Within r2SCAN meta-GGA, a neutral vacancy on the In sublattice in rock salt InAs (Fm-3m, no. 225) (32-atom cell) is found to have a D(E) averaged from about 0.4 eV below to about 0.4 eV above EF of 0.533 states/eV per atom. Within HSE06 hybrid DFT, Pb replacing Cu (site 2 of 2) in permingeatite (Cu3SbSe4) (16.7% Pb) is found to have a D(E) averaged from about 0.4 eV below to about 0.4 eV above EF of 0.244 states/eV per atom. A neutral Au vacancy (site 1 of 5) in BaCaAu10 (Pmmm) (24-atom cell) was studied in mBEEF, where its D(E) averaged from about 0.4 eV below to about 0.4 eV above EF equals 0.322 states/eV per atom. Ga replacing Au in Ni3AuO (Pm-3m, no. 221) (1 in 7) was studied in HSE06 hybrid DFT, where its D(E) averaged from about 0.4 eV below to about 0.4 eV above EF equals 0.329 states/eV per atom.